{"formula": "orthorhombic YPd₂Cu", "sg": "Fmmm", "xc": "DFT (r2SCAN)", "volume [Å³/atom]": 16.9}
{"formula": "cubic VOs", "sg": "Pm3̄m", "xc": "DFT-PBEsol", "volume [Å³/atom]": 13.4}
{"formula": "Ba2NF", "sg": "R-3m", "xc": "PET-MAD-S 1.6 (machine-learned potential)", "volume [Å³/atom]": 23.2}
{"formula": "monoclinic ordered Sr₀.₅Ca₀.₅PdGa₂Si", "sg": "C2", "xc": "PET-OMat-S (machine-learned potential)", "volume [Å³/atom]": 19.4}